Computed values

| Compound | System | Theory | Remark | Average length of the stretching bonds [angstrom] |
|---|---|---|---|---|
| a-SiO2 terminated by OH at an areal density of 4.1 nm⁻² | band of the symmetric Si-C stretch of CH3 bonded to Si (mixed with the motion of the slab's own bonds; one mode per cell) at the reacting site after the step O-H* + SiMe3(NMe2) → O-SiMe2(NMe2)* + CH4, computational cell 1.5 nm² in area | r²SCAN+rVV10 | one small patch, and a learned potential made the glass; the product may have lower forms | 1.852 |
| clean Si(001)-2×1 | band of the Si-H stretch of SiH3 bonded to Sn (one mode per cell) at the reacting site after the step SiH4(g) → SiH3* + H* (at the two atoms of one dimer (bare Si and bare Sn)), 2.4 nm² cell | PBEsol | the product may have lower forms | 1.497 |